LaRu$_{2}$Ge in Cmcm | BLYP (remark: doubtful: it includes the strain energy of another functional's geometry) | ΔH$_{f}$ -0.4 eV/atom
AuNi$_{2}$VS$_{4}$ in P-42m | PBEsol | ΔH$_{f}$ -0.5 eV/atom
VZr$_{3}$Se$_{5}$Te$_{3}$ in P3m1 | rVV10 | ΔH$_{f}$ -1.0 eV/atom
Ba$_{2}$Y$_{2}$O$_{5}$ in P2$_{1}$/c | r2SCAN (remark: doubtful: the cell's symmetry or starting geometry may have kept it from a lower structure) | ΔH$_{f}$ -3.2 eV/atom
Mn2IrNi3Ga2 in P-4m2 | BEEF-vdW | ΔH$_{f}$ -0.3 eV/atom
Cd$_{3}$Se$_{2}$S in Pm | r2SCAN | ΔH$_{f}$ -0.8 eV/atom
Ru$_{5}$Sn$_{2}$Si in I4/mmm | PBEsol (remark: doubtful) | ΔH$_{f}$ 0.0 eV/atom
ScPtAu2 in P4/mmm | PBEsol | ΔH$_{f}$ -0.7 eV/atom
LaZr$_{2}$Ru$_{2}$ in I4/mmm | r2SCAN+rVV10 (remark: doubtful: it includes the strain energy of another functional's geometry) | ΔH$_{f}$ -0.3 eV/atom
ordered ZnSe$_{0.5}$Te$_{0.5}$ in R3m, R3m atomic arrangement with 12% mixed pairs | HSE06 | ΔH$_{f}$ -0.7 eV/atom
ScRhGaAl$_{4}$ in P4/mmm | r2SCAN | ΔH$_{f}$ -0.7 eV/atom
ordered BaPt$_{2}$In$_{1.5}$Ga$_{0.5}$ in P-4m2 | PBEsol | ΔH$_{f}$ -0.7 eV/atom